Simulation summary

Calculations on ZnSiSb2 (I-42d) (+1% biaxial strain in the (100) plane) with r2SCAN meta-GGA yield a minimum optical phonon frequency ω_min at the Γ point (imaginary modes negative) of 61.00 cm-1. With DFT-LDA, we obtain for tetragonal OCl₂ (No. 141) a minimum optical phonon frequency ω_min at the Γ point (imaginary modes negative) of 82.78 cm-1. Calculations on orthorhombic AuKCsP (No. 40) (constrained to the RbKAuP lattice) with DFT (PBEsol) yield a minimum optical phonon frequency ω_min at the Γ point (imaginary modes negative) of 47.21 cm-1. With r2SCAN meta-GGA, we obtain for tetragonal AuNiIr₄ (No. 123) a minimum optical phonon frequency ω_min at the Γ point (imaginary modes negative) of 57.59 cm-1. With r2SCAN meta-GGA, we obtain for monoclinic Ga₂AlP₂Sb (No. 8) ((100)-plane biaxial strain: +2%, cell clamped out of plane) a minimum optical phonon frequency ω_min at the Γ point (imaginary modes negative) of 81.02 cm-1. With MACE-MPA-0 (machine-learned potential), we obtain for Cu2CdGeSe3Te (Cm) (+0.5% uniaxial strain along [010]) a minimum optical phonon frequency ω_min at the Γ point (imaginary modes negative) of 45.60 cm-1. With DFT-LDA, we obtain for tetragonal ZnRb₂GeTe₄ (No. 121) a minimum optical phonon frequency ω_min at the Γ point (imaginary modes negative) of 42.84 cm-1. Calculations on tetragonal BeCa₃N₂O (No. 123) with DFT (PBEsol) yield a minimum optical phonon frequency ω_min at the Γ point (imaginary modes negative) of 125.5 cm-1, a mean electronic dielectric constant ε_∞ of 5.146, a κ_l,avg (300 K) of 11.03 W/mK, a basal-plane (⊥ c) lattice thermal conductivity at room temperature of 13.12 W/mK, a lattice thermal conductivity parallel to c (300 K) of 6.853 W/mK and an isotopically pure lattice thermal conductivity κ_pure at room temperature, averaged over x, y and z of 11.23 W/mK. Calculations on Mg2CaBN3 (P63/mmc) (-1% biaxial strain in the (0001) plane) with r2SCAN meta-GGA yield a minimum optical phonon frequency ω_min at the Γ point (imaginary modes negative) of 46.13 cm-1. With r2SCAN meta-GGA, we obtain for rhombohedral ordered Sn₀.₂Ge₀.₂Si₀.₆ (No. 160) a minimum optical phonon frequency ω_min at the Γ point (imaginary modes negative) of 51.82 cm-1, a κ_l,avg (300 K) of 37.41 W/mK, a basal-plane (⊥ c) lattice thermal conductivity at room temperature of 44.80 W/mK and an isotopically pure lattice thermal conductivity κ_pure at room temperature, averaged over x, y and z of 42.72 W/mK. With HSE06 hybrid DFT, we obtain for trigonal Al₂TiNi (No. 156) a minimum optical phonon frequency ω_min at the Γ point (imaginary modes negative) of 71.18 cm-1. With HISS, we obtain for cubic SnAgPdHf (No. 216) a minimum optical phonon frequency ω_min at the Γ point (imaginary modes negative) of 99.27 cm-1.